Simulation summary

formula & symmetry & system & functional & remark & result \\
\hline
(2×1)-reconstructed Si0.5Ge0.5(100) surface with each dimer atom terminated by one chlorine atom & - & etch step (*Si)GeCl3 → *SiCl + GeCl2(g) (GeCl2 leaving; once the site has reacted with 2 Cl2), at the Ge that starts bonded to Cl at 2.18, Cl at 2.18, Cl at 2.20, Cl at 2.77 and Si at 2.53 Å, whose 2.18 Å bond breaks, whose 2.53 Å bond breaks, 1.22 nm² cell & transition-state theory on rev-vdW-DF2//r2SCAN+rVV10 & r2SCAN+rVV10 missed its lab check on barriers; a lower path may exist; includes the strain of a crowded layer; one random arrangement of the alloy & log10 of the barrier-crossing rate constant in s⁻¹ at 25 °C 8.3; log10 of the barrier-crossing rate constant in s⁻¹ at 250 °C 10.3; log10 of the barrier-crossing rate constant in s⁻¹ at 600 °C 11.4 \\
amorphous In-Ga-Zn oxide (In:Ga:Zn = 1:4:1) & - & O atom (bonded to 3 Ga; 3.49 Å from the defect) at an O vacancy (charge +2; the missing O was bonded to 3 Ga; nearest metals Ga at 2.4 Å, Ga at 2.7 Å, Ga at 2.9 Å, Ga at 3.3 Å and Ga at 3.5 Å) & r2SCAN meta-GGA & not checked against measurements; a learned potential made the glass; without the cell's charged background, about 0.2 eV higher per unit of positive charge; with the core hole its sign may differ & O 1s binding energy shift in the initial-state approximation, relative to the O mean in the pristine film -0.18 eV; initial-state contribution to the O 1s binding energy shift, referenced to the same atom with no defect present -0.07 eV \\
SiO2(101) (α-cristobalite, single SiOH: 4.9 nm⁻²) & - & Cu atom (in C5H7CuO2; bonded to 2 O, and to O of the surface) of the adsorbed product of the step O-H* + Cu(acac)2 → O-Cu(acac)* + Hacac, coverage 0.61 × 10¹⁴ cm⁻² & HSE06 ΔSCF on r2SCAN+rVV10 geometries & its lab check passed, but had no case like this; its calibration, in a metal, may not carry over; the product may have lower forms; less sure, as electrons probably drifted into a level that the hole pulls down; about the mean of a spin-split line; less sure for a transition metal in a compound & Cu 2p3/2 binding energy (referenced to the vacuum level of the adsorbate-free surface, calibrated to one measured line) 940.05 eV \\
a 2-atom Mn cluster on a free monolayer of MoS2, with one top S in 16 missing & - & lowest form found, unreacted with the surface & rev-vdW-DF2 & the same calculation in r2SCAN+rVV10 missed its lab check; each separated part has a vacancy of its own; the flat form isn't level & binding energy per atom relative to isolated adatoms (positive = bound) -0.88 eV; E_(N−1) + E_1 − E_N (adsorbed clusters and isolated adatom) -1.76 eV \\
beta-Si3N4 & P6_3/m, hexagonal & zinc replacing silicon, neutral defect with 2 unpaired electrons & r2SCAN meta-GGA & - & d(Zn–N) for the 2 closest N atoms 1.90 Å; Zn–N distance (3rd nearest N atom) 1.93 Å; interatomic distance r(Zn–N) to the 4th closest N atom 1.95 Å \\
a-InGaZnO (In:Ga:Zn = 2:1:2) & - & O atom (bonded to 3 In and 1 Zn; 3.21 Å from the defect) (the lower in coupling of 2 such) at an O vacancy with one H 2.2 Å away (charge -1; as H on metal; the missing O was bonded to 2 In and 1 Zn; the metals nearest to the vacant site are Zn at 1.7 Å, In at 2.0 Å, In at 2.4 Å, Zn at 2.9 Å and Ga at 3.5 Å) & r2SCAN meta-GGA & such values missed their lab check; a learned potential made the glass; metals trap two of the electrons, and in HSE06 such forms are almost never as stable as charge +1; the sign means little, as η is near 1 & electric quadrupole coupling constant C_Q of the O-17 nucleus -2.09 MHz; quadrupolar asymmetry 0.98 \\
a-InGaZnO (In:Ga:Zn = 10:1:1) & - & O atom (bonded to 4 In; 3.46 Å from the defect) at interstitial H (charge -1; as H on metal; nearest metals Zn at 1.8 Å, In at 1.9 Å, In at 2.9 Å, In at 3.3 Å and In at 3.4 Å) & r2SCAN meta-GGA & such values missed their lab check; a learned potential made the glass; the structure isn't a minimum in HSE06; usually not the lowest form at this charge & electric quadrupole coupling constant C_Q of the O-17 nucleus -1.40 MHz; quadrupolar asymmetry 0.82 \\
TiAl3 & I4/mmm & Os migration by the vacancy mechanism, starting from Os on Al's site and a vacancy of Al, whose lowest pair has Os moved to Ti's site & PBEsol on r2SCAN geometries & not checked against measurements; activation energies built on it missed their lab check & migration barrier within the (001) plane 1.49 eV; upper bound on the migration barrier for three-dimensional diffusion 1.91 eV; maximum saddle-point energy of the dopant-moving jumps, with the lowest dopant–vacancy pair as zero 1.49 eV \\